Simulation summary

DFT (PBE) run on TiNb2 (I4/mmm, no. 139) finished: density ρ = 7.27 g/cc, decomposition energy (negative if stable) = 41 meV/atom, E_coh per atom = 6.38 eV/atom, electronic density of states at the Fermi level N(EF) = 2.01 per eV per atom
DFT (r2SCAN) run on AlV2S4 (I-4m2) finished: density ρ = 3.36 g/cc, decomposition energy (negative if stable) = 4 meV/atom, E_coh per atom = 4.82 eV/atom
DFT (r2SCAN) run on NbNiB (Cmcm, no. 63) finished: formation energy = -0.59 eV/atom
DFT (PBE) run on LiNiFeF6 (C2/m, no. 12) finished: formation energy = -2.18 eV/atom